Relaxed structures from a DFT study of these cases:
- MoOCl4 adsorbed on Si0.5Ge0.5(100)-(2×1), with one H on each dimer atom
- the reaction Si-H* + MoOCl4 → Si-(MoOCl4·H)* on Si0.5Ge0.5(100)-(2×1), with one H on each dimer atom
- the reaction Si-H* + MoOCl4 → Si-Cl* + MoHOCl3 on Si0.5Ge0.5(100)-(2×1), with one H on each dimer atom
- the reaction Ge-H* + MoOCl4 → Ge-Cl* + MoHOCl3 on Si0.5Ge0.5(100)-(2×1), with one H on each dimer atom
- the reaction MoOCl4 → MoOCl3* + Cl* (opening one of the surface's Si-Ge bonds) on Si0.5Ge0.5(100)-(2×1), with one H on each dimer atom
- the reaction MoOCl4 → MoCl4* + O* on Si0.5Ge0.5(100)-(2×1), with one H on each dimer atom
- the reaction Ge-H* + MoOCl4 → Ge-MoOCl3* + HCl on Si0.5Ge0.5(100)-(2×1), with one H on each dimer atom

They can include metastable forms and reference structures, such as a clean host or a free molecule. Learned potentials proposed many of the starting structures, and made any amorphous part.

A slab (Cl4Ge28H24MoOSi28), relaxed in r2SCAN+rVV10 with the first 32 atoms held:
86
Lattice="11.0667 0 0 0 11.0667 0 0 0 30" pbc="T T F"
H 3.598 0.842 6.015
H 9.121 0.841 6.006
H 4.704 1.916 6.021
H 10.257 1.954 6.036
H 0.807 3.582 6.037
H 6.372 3.599 6.017
H 1.93 4.685 6.029
H 7.483 4.721 6.046
H 9.133 6.326 6.044
H 3.584 6.371 6
H 4.724 7.488 6.036
H 10.237 7.505 6.044
H 0.831 9.102 6.049
H 6.342 9.119 6.042
H 1.928 10.234 6.017
H 7.467 10.225 6.018
Ge 2.767 0 6.959
Ge 8.3 0 6.959
Si 0 2.767 6.959
Ge 5.533 2.767 6.959
Ge 2.767 5.533 6.959
Si 8.3 5.533 6.959
Si 0 8.3 6.959
Si 5.533 8.3 6.959
Si 1.383 1.383 8.343
Ge 6.917 1.383 8.343
Si 4.15 4.15 8.343
Ge 9.683 4.15 8.343
Si 1.383 6.917 8.343
Si 6.917 6.917 8.343
Ge 4.15 9.683 8.343
Ge 9.683 9.683 8.343
Si 2.736 2.809 9.677
Si 0.053 5.514 9.705
Ge 5.546 5.508 9.716
Ge 2.751 8.278 9.736
Si 8.261 8.313 9.688
Si 5.555 11.049 9.716
Ge 11.039 0.056 9.756
Ge 8.326 2.739 9.795
Ge 4.14 1.394 10.993
Ge 9.667 6.91 10.98
Si 1.363 9.7 11.027
Si 1.378 4.128 11.134
Si 6.927 4.142 11.09
Ge 4.165 6.892 11.185
Ge 6.913 9.679 11.179
Si 9.69 1.395 11.254
Si 8.287 5.552 12.342
Si 2.74 11.064 12.294
Ge 5.539 2.754 12.442
Ge 11.043 8.34 12.369
Si 0.044 2.763 12.566
Ge 2.739 5.503 12.614
Si 5.559 8.252 12.584
Ge 8.323 11.057 12.71
Si 4.019 9.68 13.67
Si 1.458 1.268 13.799
Ge 9.691 4.288 13.805
Si 7.013 6.842 13.844
Ge 1.317 7.023 13.918
Ge 4.237 4.117 13.981
Si 9.788 9.602 13.957
Ge 6.895 1.517 14.073
H 4.899 10.752 14.279
Si 6.1 5.111 15.147
Si 10.568 6.07 15.117
Ge 8.817 7.767 15.147
Ge 2.303 8.901 15.137
Si 0.53 10.595 15.093
Ge 3.128 2.289 15.181
Ge 7.891 3.437 15.185
Si 5.134 1.017 15.679
H 2.558 2.716 16.541
H 5.754 5.547 16.528
H 10.91 5.628 16.499
H 2.769 8.537 16.55
O 5.173 10.65 16.547
H 0.224 11.037 16.483
H 8.376 3.136 16.603
H 8.389 8.083 16.578
Cl 8.299 10.908 17.442
Cl 5.693 2.156 17.472
Mo 6.139 10.634 18.129
Cl 6.232 8.368 18.413
Cl 5.881 0.195 20.264

A slab (Cl4Ge28H24MoOSi28), relaxed in r2SCAN+rVV10 with the first 32 atoms held:
86
Lattice="11.0667 0 0 0 11.0667 0 0 0 30" pbc="T T F"
H 3.598 0.842 6.015
H 9.121 0.841 6.006
H 4.704 1.916 6.021
H 10.257 1.954 6.036
H 0.807 3.582 6.037
H 6.372 3.599 6.017
H 1.93 4.685 6.029
H 7.483 4.721 6.046
H 9.133 6.326 6.044
H 3.584 6.371 6
H 4.724 7.488 6.036
H 10.237 7.505 6.044
H 0.831 9.102 6.049
H 6.342 9.119 6.042
H 1.928 10.234 6.017
H 7.467 10.225 6.018
Ge 2.767 0 6.959
Ge 8.3 0 6.959
Si 0 2.767 6.959
Ge 5.533 2.767 6.959
Ge 2.767 5.533 6.959
Si 8.3 5.533 6.959
Si 0 8.3 6.959
Si 5.533 8.3 6.959
Si 1.383 1.383 8.343
Ge 6.917 1.383 8.343
Si 4.15 4.15 8.343
Ge 9.683 4.15 8.343
Si 1.383 6.917 8.343
Si 6.917 6.917 8.343
Ge 4.15 9.683 8.343
Ge 9.683 9.683 8.343
Ge 0.009 0.035 9.748
Si 2.725 2.805 9.677
Si 0.047 5.517 9.705
Ge 5.532 5.54 9.721
Ge 2.756 8.281 9.746
Si 8.257 8.301 9.692
Si 5.551 11.045 9.716
Ge 8.322 2.741 9.783
Ge 4.104 1.361 10.988
Ge 9.657 6.899 10.994
Si 1.372 4.133 11.133
Si 6.932 4.171 11.062
Si 1.393 9.698 11.064
Si 9.717 1.387 11.194
Ge 4.187 6.946 11.228
Ge 6.891 9.657 11.178
Ge 5.501 2.783 12.355
Si 8.259 5.558 12.372
Ge 11.042 8.329 12.368
Si 2.757 11.051 12.38
Si 0.007 2.761 12.543
Ge 2.75 5.511 12.596
Ge 8.4 10.995 12.614
Si 5.556 8.312 12.696
Si 1.392 1.29 13.789
Ge 7.076 1.624 13.787
Ge 9.648 4.251 13.819
Ge 4.242 4.111 13.948
Si 7.01 6.85 13.908
Ge 1.296 6.981 13.899
Si 4.027 9.728 13.884
Si 9.782 9.57 13.973
H 6.027 0.763 14.815
Ge 3.076 2.327 15.124
Si 10.584 6.011 15.113
Si 0.494 10.601 15.092
Ge 7.832 3.411 15.232
Si 6.068 5.094 15.164
Ge 8.856 7.717 15.176
Ge 2.208 8.856 15.155
Si 4.534 0.43 15.33
Cl 5.755 8.618 16.377
H 2.631 2.694 16.542
H 10.956 5.562 16.485
H 0.189 11.041 16.48
H 8.234 2.93 16.626
H 5.693 5.459 16.555
H 8.536 8.001 16.637
H 2.607 8.508 16.59
Cl 8.261 10.977 16.711
O 4.778 0.231 16.934
Mo 6.283 10.569 17.77
Cl 6.563 1.488 18.963
Cl 6.584 9.227 19.534

A slab (Cl4Ge28H24MoOSi28), relaxed in r2SCAN+rVV10 with the first 32 atoms held:
86
Lattice="11.0667 0 0 0 11.0667 0 0 0 30" pbc="T T F"
H 3.598 0.842 6.015
H 9.121 0.841 6.006
H 4.704 1.916 6.021
H 10.257 1.954 6.036
H 0.807 3.582 6.037
H 6.372 3.599 6.017
H 1.93 4.685 6.029
H 7.483 4.721 6.046
H 9.133 6.326 6.044
H 3.584 6.371 6
H 4.724 7.488 6.036
H 10.237 7.505 6.044
H 0.831 9.102 6.049
H 6.342 9.119 6.042
H 1.928 10.234 6.017
H 7.467 10.225 6.018
Ge 2.767 0 6.959
Ge 8.3 0 6.959
Si 0 2.767 6.959
Ge 5.533 2.767 6.959
Ge 2.767 5.533 6.959
Si 8.3 5.533 6.959
Si 0 8.3 6.959
Si 5.533 8.3 6.959
Si 1.383 1.383 8.343
Ge 6.917 1.383 8.343
Si 4.15 4.15 8.343
Ge 9.683 4.15 8.343
Si 1.383 6.917 8.343
Si 6.917 6.917 8.343
Ge 4.15 9.683 8.343
Ge 9.683 9.683 8.343
Si 2.731 2.806 9.677
Si 0.061 5.503 9.697
Ge 5.536 5.519 9.724
Ge 2.745 8.299 9.748
Si 8.258 8.306 9.681
Si 5.547 11.047 9.718
Ge 0.006 0.042 9.764
Ge 8.307 2.75 9.783
Ge 4.122 1.388 10.999
Ge 9.671 6.895 10.955
Si 1.383 4.122 11.138
Si 6.904 4.143 11.099
Si 1.417 9.734 11.099
Si 9.692 1.398 11.189
Ge 4.162 6.92 11.194
Ge 6.902 9.662 11.165
Si 8.283 5.551 12.327
Ge 11.065 8.303 12.334
Si 2.796 0.044 12.43
Ge 5.512 2.731 12.448
Si 0.006 2.753 12.526
Ge 2.752 5.504 12.616
Si 5.538 8.28 12.62
Ge 8.349 11.054 12.614
Si 1.379 1.31 13.842
Ge 9.649 4.252 13.789
Si 7.006 6.833 13.826
Si 4.091 9.733 13.841
Ge 1.291 6.985 13.921
Si 9.783 9.581 13.856
Ge 6.884 1.426 13.98
Ge 4.26 4.115 14.009
Si 6.139 5.085 15.145
Si 10.523 6.046 15.111
Ge 8.807 7.784 15.096
Ge 2.251 8.873 15.132
Si 0.467 10.559 15.062
Si 5.411 0.013 15.244
Ge 7.862 3.337 15.158
Ge 2.454 2.925 15.257
H 1.455 4.074 15.469
O 4.332 0.892 16.194
H 6.179 10.245 16.21
H 0.007 10.853 16.441
H 8.429 3.017 16.54
H 5.828 5.538 16.527
H 10.84 5.637 16.509
H 8.379 8.174 16.518
H 2.643 8.528 16.575
Mo 3.811 2.164 17.401
Cl 1.376 1.851 17.452
Cl 6.042 2.577 17.863
Cl 3.457 4.385 17.869
Cl 3.557 0.981 19.309

A slab (Cl4Ge28H24MoOSi28), relaxed in r2SCAN+rVV10 with the first 32 atoms held:
86
Lattice="11.0667 0 0 0 11.0667 0 0 0 30" pbc="T T F"
H 3.598 0.842 6.015
H 9.121 0.841 6.006
H 4.704 1.916 6.021
H 10.257 1.954 6.036
H 0.807 3.582 6.037
H 6.372 3.599 6.017
H 1.93 4.685 6.029
H 7.483 4.721 6.046
H 9.133 6.326 6.044
H 3.584 6.371 6
H 4.724 7.488 6.036
H 10.237 7.505 6.044
H 0.831 9.102 6.049
H 6.342 9.119 6.042
H 1.928 10.234 6.017
H 7.467 10.225 6.018
Ge 2.767 0 6.959
Ge 8.3 0 6.959
Si 0 2.767 6.959
Ge 5.533 2.767 6.959
Ge 2.767 5.533 6.959
Si 8.3 5.533 6.959
Si 0 8.3 6.959
Si 5.533 8.3 6.959
Si 1.383 1.383 8.343
Ge 6.917 1.383 8.343
Si 4.15 4.15 8.343
Ge 9.683 4.15 8.343
Si 1.383 6.917 8.343
Si 6.917 6.917 8.343
Ge 4.15 9.683 8.343
Ge 9.683 9.683 8.343
Si 2.723 2.811 9.678
Si 0.054 5.511 9.703
Ge 5.54 5.512 9.718
Ge 2.744 8.298 9.745
Si 8.262 8.301 9.687
Si 5.553 11.046 9.718
Ge 0.014 0.04 9.756
Ge 8.306 2.75 9.785
Ge 4.121 1.39 10.987
Ge 9.671 6.898 10.983
Si 1.369 4.128 11.144
Si 6.9 4.139 11.107
Si 1.413 9.729 11.098
Si 9.707 1.397 11.174
Ge 4.162 6.911 11.173
Ge 6.915 9.665 11.168
Si 8.28 5.538 12.349
Si 2.806 0.035 12.411
Ge 11.061 8.324 12.365
Ge 5.505 2.722 12.45
Si 11.055 2.758 12.539
Ge 8.382 -0.001 12.604
Ge 2.743 5.519 12.601
Si 5.533 8.268 12.593
Si 1.378 1.288 13.814
Ge 9.62 4.238 13.846
Si 6.999 6.84 13.821
Si 4.1 9.72 13.809
Ge 6.902 1.414 13.949
Ge 1.291 6.992 13.932
Si 9.789 9.607 13.907
Ge 4.252 4.141 13.989
Si 10.517 6.056 15.125
Ge 8.794 7.789 15.113
Ge 2.278 8.876 15.138
Si 0.503 10.578 15.101
Ge 2.445 2.97 15.151
Ge 7.797 3.325 15.204
Si 6.107 5.111 15.151
Si 5.592 10.908 15.159
H 1.368 4.054 15.363
H 6.491 9.923 15.823
O 4.708 0.617 16.329
H 5.753 5.601 16.508
H 10.842 5.661 16.525
H 8.36 8.157 16.536
H 0.15 10.994 16.487
H 8.23 2.985 16.633
H 2.685 8.536 16.577
Cl 2.532 2.323 17.315
Mo 4.864 1.433 17.969
Cl 6.941 0.47 18.286
Cl 5.524 3.534 18.472
Cl 3.913 0.619 19.847

A slab (Cl4Ge28H24MoOSi28), relaxed in r2SCAN+rVV10 with the first 32 atoms held:
86
Lattice="11.0667 0 0 0 11.0667 0 0 0 30" pbc="T T F"
H 3.598 0.842 6.015
H 9.121 0.841 6.006
H 4.704 1.916 6.021
H 10.257 1.954 6.036
H 0.807 3.582 6.037
H 6.372 3.599 6.017
H 1.93 4.685 6.029
H 7.483 4.721 6.046
H 9.133 6.326 6.044
H 3.584 6.371 6
H 4.724 7.488 6.036
H 10.237 7.505 6.044
H 0.831 9.102 6.049
H 6.342 9.119 6.042
H 1.928 10.234 6.017
H 7.467 10.225 6.018
Ge 2.767 0 6.959
Ge 8.3 0 6.959
Si 0 2.767 6.959
Ge 5.533 2.767 6.959
Ge 2.767 5.533 6.959
Si 8.3 5.533 6.959
Si 0 8.3 6.959
Si 5.533 8.3 6.959
Si 1.383 1.383 8.343
Ge 6.917 1.383 8.343
Si 4.15 4.15 8.343
Ge 9.683 4.15 8.343
Si 1.383 6.917 8.343
Si 6.917 6.917 8.343
Ge 4.15 9.683 8.343
Ge 9.683 9.683 8.343
Si 2.728 2.806 9.678
Si 0.05 5.514 9.71
Ge 5.534 5.532 9.72
Ge 2.753 8.277 9.747
Si 8.259 8.305 9.692
Si 5.551 11.047 9.723
Ge 11.059 0.046 9.757
Ge 8.331 2.74 9.792
Ge 4.123 1.388 10.993
Ge 9.667 6.905 10.991
Si 1.385 9.7 11.048
Si 1.373 4.128 11.137
Si 6.932 4.164 11.062
Si 9.711 1.393 11.231
Ge 4.168 6.916 11.22
Ge 6.911 9.668 11.177
Si 2.754 11.058 12.343
Ge 5.545 2.776 12.383
Si 8.274 5.55 12.36
Ge 11.05 8.33 12.374
Si 0.035 2.76 12.579
Ge 2.737 5.491 12.627
Si 5.546 8.297 12.647
Ge 8.347 11.054 12.663
Si 1.451 1.284 13.821
Ge 9.634 4.239 13.831
Si 4.065 9.762 13.803
Si 6.994 6.837 13.867
Ge 1.296 6.992 13.927
Si 9.786 9.602 13.942
Ge 6.851 1.448 13.962
Ge 4.235 4.08 13.965
Si 4.955 0.472 15.037
Si 6.07 5.081 15.149
Si 10.534 6.038 15.13
Ge 8.812 7.768 15.147
Ge 2.275 8.881 15.14
Si 0.518 10.592 15.094
Ge 3.236 2.189 15.151
Ge 7.798 3.344 15.196
H 5.213 11.015 16.408
H 5.72 5.5 16.535
H 10.883 5.623 16.518
H 0.192 11.013 16.486
H 2.831 2.494 16.596
H 8.308 3.045 16.607
H 8.399 8.097 16.583
H 2.704 8.541 16.572
Cl 8.084 11.061 17.06
Cl 5.999 8.763 17.869
Cl 5.973 2.208 18.076
Mo 6.212 10.996 18.452
Cl 3.955 10.96 18.933
O 6.911 10.937 19.946

A slab (Cl4Ge28H24MoOSi28), relaxed in r2SCAN+rVV10 with the first 32 atoms held:
86
Lattice="11.0667 0 0 0 11.0667 0 0 0 30" pbc="T T F"
H 3.598 0.842 6.015
H 9.121 0.841 6.006
H 4.704 1.916 6.021
H 10.257 1.954 6.036
H 0.807 3.582 6.037
H 6.372 3.599 6.017
H 1.93 4.685 6.029
H 7.483 4.721 6.046
H 9.133 6.326 6.044
H 3.584 6.371 6
H 4.724 7.488 6.036
H 10.237 7.505 6.044
H 0.831 9.102 6.049
H 6.342 9.119 6.042
H 1.928 10.234 6.017
H 7.467 10.225 6.018
Ge 2.767 0 6.959
Ge 8.3 0 6.959
Si 0 2.767 6.959
Ge 5.533 2.767 6.959
Ge 2.767 5.533 6.959
Si 8.3 5.533 6.959
Si 0 8.3 6.959
Si 5.533 8.3 6.959
Si 1.383 1.383 8.343
Ge 6.917 1.383 8.343
Si 4.15 4.15 8.343
Ge 9.683 4.15 8.343
Si 1.383 6.917 8.343
Si 6.917 6.917 8.343
Ge 4.15 9.683 8.343
Ge 9.683 9.683 8.343
Si 2.724 2.806 9.678
Si 0.049 5.515 9.708
Ge 5.534 5.533 9.728
Si 8.26 8.303 9.693
Si 5.554 11.045 9.718
Ge 11.063 0.046 9.768
Ge 8.331 2.74 9.796
Ge 2.75 8.278 9.751
Ge 4.128 1.387 10.978
Ge 9.664 6.898 10.991
Si 1.363 4.128 11.132
Si 6.932 4.161 11.068
Si 1.391 9.7 11.065
Si 9.711 1.397 11.238
Ge 4.161 6.92 11.226
Ge 6.913 9.672 11.172
Si 2.783 11.059 12.348
Ge 5.537 2.77 12.378
Si 8.285 5.537 12.369
Ge 11.04 8.326 12.38
Si 0.029 2.773 12.596
Ge 2.72 5.487 12.629
Si 5.546 8.31 12.648
Ge 8.335 11.065 12.671
Si 1.476 1.3 13.799
Si 6.994 6.841 13.841
Si 4.093 9.78 13.835
Ge 9.627 4.237 13.88
Ge 1.275 6.979 13.934
Si 9.76 9.598 13.944
Ge 6.823 1.446 13.964
Ge 4.214 4.068 13.952
Si 0.552 10.569 14.996
Si 4.983 0.458 15.145
Si 6.045 5.094 15.111
Ge 2.285 8.862 15.126
Ge 3.246 2.176 15.175
Ge 7.753 3.347 15.198
Si 10.517 6.052 15.178
Ge 8.783 7.773 15.166
H 0.318 11.057 16.373
H 5.327 0.028 16.528
H 5.689 5.521 16.494
H 2.797 2.528 16.595
H 8.134 3.044 16.645
H 10.876 5.649 16.565
H 8.303 8.127 16.571
H 2.661 8.552 16.578
Cl 8.536 0.126 17.043
Cl 10.725 2.429 17.559
Cl 10.583 9.019 18.237
Mo 10.447 0.27 18.408
Cl 1.661 0.263 18.801
O 9.797 0.519 19.903

A slab (Cl3Ge28H23MoOSi28, net moment 0.1 μB), relaxed in r2SCAN+rVV10 with the first 32 atoms held:
84
Lattice="11.0667 0 0 0 11.0667 0 0 0 30" pbc="T T F"
H 3.598 0.842 6.015
H 9.121 0.841 6.005
H 4.704 1.916 6.021
H 10.257 1.954 6.036
H 0.807 3.582 6.037
H 6.372 3.599 6.017
H 1.93 4.685 6.029
H 7.483 4.721 6.046
H 9.133 6.326 6.044
H 3.584 6.371 6
H 4.724 7.489 6.036
H 10.237 7.505 6.044
H 0.831 9.102 6.049
H 6.342 9.119 6.042
H 1.928 10.234 6.017
H 7.467 10.225 6.018
Ge 2.767 0 6.959
Ge 8.3 0 6.959
Si 0 2.767 6.959
Ge 5.533 2.767 6.959
Ge 2.767 5.533 6.959
Si 8.3 5.533 6.959
Si 0 8.3 6.959
Si 5.533 8.3 6.959
Si 1.383 1.383 8.343
Ge 6.917 1.383 8.343
Si 4.15 4.15 8.343
Ge 9.683 4.15 8.343
Si 1.383 6.917 8.343
Si 6.917 6.917 8.343
Ge 4.15 9.683 8.343
Ge 9.683 9.683 8.343
Si 2.728 2.804 9.678
Si 0.051 5.51 9.711
Ge 5.534 5.53 9.724
Si 8.259 8.306 9.689
Si 5.548 11.05 9.726
Ge 11.062 0.048 9.764
Ge 8.333 2.742 9.798
Ge 2.753 8.277 9.751
Ge 4.12 1.387 10.998
Ge 9.662 6.901 10.981
Si 1.366 4.116 11.134
Si 6.931 4.162 11.068
Si 1.394 9.705 11.056
Si 9.719 1.401 11.237
Ge 4.164 6.914 11.222
Ge 6.914 9.675 11.172
Ge 5.541 2.775 12.392
Si 8.279 5.548 12.359
Ge 11.05 8.324 12.361
Si 2.758 11.063 12.366
Si 0.04 2.762 12.611
Ge 2.728 5.473 12.626
Si 5.544 8.308 12.641
Ge 8.345 0.003 12.668
Ge 9.625 4.24 13.848
Si 6.986 6.84 13.843
Si 4.09 9.778 13.816
Si 1.456 1.277 13.86
Ge 1.282 6.974 13.911
Si 9.789 9.601 13.922
Ge 6.843 1.456 13.974
Ge 4.219 4.066 13.973
Si 4.997 0.437 15.137
Si 6.051 5.095 15.129
Si 10.516 6.054 15.146
Ge 8.793 7.783 15.131
Ge 2.286 8.854 15.111
Si 0.528 10.553 15.1
Ge 3.263 2.16 15.188
Ge 7.79 3.367 15.236
H 5.699 5.551 16.503
H 10.868 5.672 16.54
H 2.699 8.496 16.545
H 0.204 10.878 16.514
H 5.334 11.007 16.497
H 2.836 2.506 16.618
H 8.367 8.165 16.553
Cl 10.5 2.531 16.691
Mo 8.424 2.779 17.724
Cl 6.107 2.576 17.757
O 8.645 4.21 18.533
Cl 8.696 0.794 18.838

A slab (Cl3Ge28H23MoOSi28), relaxed in r2SCAN+rVV10 with the first 32 atoms held:
84
Lattice="11.0667 0 0 0 11.0667 0 0 0 30" pbc="T T F"
H 3.598 0.842 6.015
H 9.121 0.841 6.005
H 4.704 1.916 6.021
H 10.257 1.954 6.036
H 0.807 3.582 6.037
H 6.372 3.599 6.016
H 1.93 4.685 6.029
H 7.483 4.721 6.046
H 9.133 6.326 6.044
H 3.584 6.371 6
H 4.724 7.488 6.036
H 10.237 7.505 6.044
H 0.831 9.102 6.049
H 6.342 9.119 6.042
H 1.928 10.234 6.016
H 7.467 10.225 6.018
Ge 2.767 0 6.959
Ge 8.3 0 6.959
Si 0 2.767 6.959
Ge 5.533 2.767 6.959
Ge 2.767 5.533 6.959
Si 8.3 5.533 6.959
Si 0 8.3 6.959
Si 5.533 8.3 6.959
Si 1.383 1.383 8.343
Ge 6.917 1.383 8.343
Si 4.15 4.15 8.343
Ge 9.683 4.15 8.343
Si 1.383 6.917 8.343
Si 6.917 6.917 8.343
Ge 4.15 9.683 8.343
Ge 9.683 9.683 8.343
Si 2.728 2.803 9.679
Si 0.051 5.51 9.711
Ge 5.534 5.53 9.724
Si 8.259 8.307 9.69
Si 5.548 11.05 9.726
Ge 11.062 0.047 9.764
Ge 8.333 2.741 9.799
Ge 2.753 8.277 9.751
Ge 4.12 1.387 10.999
Ge 9.662 6.901 10.982
Si 1.366 4.115 11.134
Si 6.931 4.162 11.069
Si 1.393 9.705 11.057
Si 9.719 1.401 11.237
Ge 4.164 6.913 11.221
Ge 6.914 9.675 11.172
Ge 5.54 2.776 12.394
Si 8.279 5.549 12.36
Ge 11.049 8.323 12.363
Si 2.758 11.063 12.367
Si 0.04 2.761 12.612
Ge 2.727 5.473 12.627
Si 5.545 8.308 12.642
Ge 8.345 0.003 12.672
Ge 9.624 4.24 13.849
Si 6.986 6.841 13.843
Si 4.091 9.778 13.816
Si 1.456 1.275 13.862
Ge 1.282 6.973 13.912
Si 9.788 9.601 13.926
Ge 6.843 1.459 13.978
Ge 4.218 4.066 13.974
Si 4.997 0.438 15.139
Si 6.046 5.1 15.13
Si 10.516 6.052 15.147
Ge 8.793 7.781 15.134
Ge 2.288 8.852 15.112
Si 0.53 10.55 15.103
Ge 3.262 2.16 15.19
Ge 7.787 3.375 15.239
H 5.694 5.559 16.502
H 10.867 5.668 16.541
H 2.701 8.495 16.547
H 0.209 10.871 16.518
H 5.334 11.006 16.499
H 2.833 2.506 16.619
H 8.364 8.158 16.558
Cl 10.488 2.513 16.668
Cl 6.097 2.577 17.741
Mo 8.416 2.72 17.711
O 8.661 4.102 18.595
Cl 8.65 0.659 18.689

A slab (Cl4Ge28H24MoOSi28, net moment 2 μB), relaxed in r2SCAN+rVV10 with the first 32 atoms held:
86
Lattice="11.0667 0 0 0 11.0667 0 0 0 30" pbc="T T F"
H 3.598 0.842 6.015
H 9.121 0.841 6.005
H 4.704 1.916 6.021
H 10.257 1.954 6.036
H 0.807 3.582 6.037
H 6.372 3.599 6.016
H 1.93 4.685 6.029
H 7.483 4.721 6.046
H 9.133 6.326 6.044
H 3.584 6.371 6
H 4.724 7.488 6.036
H 10.237 7.505 6.044
H 0.831 9.102 6.049
H 6.342 9.119 6.042
H 1.928 10.234 6.016
H 7.467 10.225 6.018
Ge 2.767 0 6.959
Ge 8.3 0 6.959
Si 0 2.767 6.959
Ge 5.533 2.767 6.959
Ge 2.767 5.533 6.959
Si 8.3 5.533 6.959
Si 0 8.3 6.959
Si 5.533 8.3 6.959
Si 1.383 1.383 8.343
Ge 6.917 1.383 8.343
Si 4.15 4.15 8.343
Ge 9.683 4.15 8.343
Si 1.383 6.917 8.343
Si 6.917 6.917 8.343
Ge 4.15 9.683 8.343
Ge 9.683 9.683 8.343
Si 2.727 2.808 9.674
Si 0.053 5.51 9.701
Ge 5.536 5.526 9.727
Ge 2.753 8.281 9.737
Si 8.257 8.305 9.687
Si 5.552 11.048 9.715
Ge 11.065 0.046 9.755
Ge 8.323 2.744 9.792
Ge 4.123 1.389 10.986
Ge 9.664 6.896 10.976
Si 1.373 4.127 11.136
Si 6.915 4.146 11.087
Si 1.39 9.699 11.05
Si 9.718 1.4 11.219
Ge 4.168 6.93 11.212
Ge 6.91 9.672 11.171
Si 8.28 5.542 12.347
Si 2.774 11.056 12.338
Ge 5.524 2.744 12.42
Ge 11.05 8.319 12.353
Si 0.033 2.765 12.575
Ge 2.731 5.51 12.602
Si 5.536 8.315 12.641
Ge 8.355 11.063 12.629
Si 1.436 1.241 13.796
Ge 9.629 4.242 13.846
Si 6.998 6.843 13.828
Si 4.057 9.784 13.826
Ge 1.284 6.99 13.917
Si 9.783 9.6 13.903
Ge 6.864 1.419 13.969
Ge 4.236 4.127 13.963
Si 6.092 5.102 15.13
Si 10.527 6.051 15.128
Ge 8.799 7.782 15.116
Ge 2.262 8.864 15.131
Si 0.499 10.568 15.087
Si 5.225 0.212 15.216
Ge 2.964 2.458 15.201
Ge 7.791 3.335 15.179
O 4.265 1.35 16.015
H 5.833 10.392 16.236
H 2.183 2.954 16.418
H 5.776 5.573 16.505
H 10.874 5.648 16.521
H 8.367 8.157 16.541
H 0.128 11.012 16.459
H 8.236 3.033 16.613
H 2.676 8.487 16.557
Cl 4.167 3.778 18.094
Cl 2.752 0.066 18.232
Cl 6.63 1.013 18.175
Mo 4.453 1.558 18.38
Cl 4.473 1.641 20.645
